DFT results

Formula	Symmetry	Case	Method	Remark	Result
manganese–niobium neutral-atom pair in isolation	-	lowest electronic state found, head-on collision, by centre-of-mass energy	scalar-relativistic MP2	not checked against measurements; less sure, as one determinant describes the pair poorly; far from CCSD(T), as second order isn't enough	turning-point distance for a collision energy of 1 eV 1.356 Å; turning-point distance for a collision energy of 3 eV 1.337 Å; turning-point distance for a collision energy of 10 eV 1.281 Å; turning-point distance for a collision energy of 30 eV 1.170 Å
Si(SiH₃)Cl + Cl channel of gas-phase Si(SiH₃)Cl₂ dissociation	-	-	B2GP-PLYP-D3(BJ)//ωB97X-D3(BJ)	not checked against measurements	bond dissociation energy (BDE) at 0 K 3.58 eV
amorphous Al₂SiO₅ with one added La atom	-	Fermi level at mid-gap	PBEsol on r2SCAN geometries	not checked against measurements; a learned potential made the glass	q of the most stable charge state 3 e
NbF₂(a) + H(a) → NbF(a) + HF(a) on NbSi₂(10-12) (Si-terminated)	-	-	RPBE//rev-vdW-DF2	this method puts whole depositions too far uphill; the surface itself rearranges	ΔE_r (each adsorbed species calculated separately) 0.80 eV
gaseous InMe2(GeH3)	-	name: (germyl)dimethylindium	ωB97M-V//ωB97X-D3(BJ)	not checked against measurements	vertical IP 8.79 eV; first adiabatic ionization energy 7.88 eV; vertical electron affinity 0.06 eV; adiabatic EA 0.71 eV; VDE (anion) 1.46 eV
bare Mo(110) versus bare amorphous HfO2	-	initial uptake of MoCl5 with no inhibitor, precursor at 10 Pa	transition-state theory on optB88-vdW//r2SCAN+rVV10 (no better than guessing on published processes)	r2SCAN+rVV10 missed its lab check on sticking probabilities; first steps on ideal surfaces, not a film's selectivity; one patch of a glass that a learned potential made; this approach missed its lab check on selectivity; uptake on Mo(110) may be too high; uptake on bare HfO2 may be too high	log10 of the uptake rate on Mo(110) over that on bare HfO2 (250 °C) 0.0; log10 of the uptake rate on Mo(110) over that on bare HfO2 (400 °C) 0.0; log10 of the uptake rate on Mo(110) over that on bare HfO2 (550 °C) 0.0
ferroelectric LiTaO3	R3c	interstitial Si	r2SCAN with HSE06 band edges	a lower state may be missing; a further charge may be stable	lowest stable charge state 1 e
B2 HfRu	Pm-3m	r2SCAN structure	r2SCAN with spin–orbit coupling	-	mean Fermi velocity v_F 8.02 ×10⁵ m/s